Computed values

Within PBEsol, MgTe in F-43m (+1% biaxial strain in the (110) plane) is found to have a strain energy of 1.147 meV atom⁻¹ and a mean in-plane stress σ_∥ (positive = tensile) of 0.566 GPa.